DFT results

[r2SCAN] Al3NiMg [P2_1/m], (100) slab, no spin: workfunction = 4.18 eV
[r2SCAN] Pt4Rh4V [I4/mmm], (301) slab: workfunction = 5.22 eV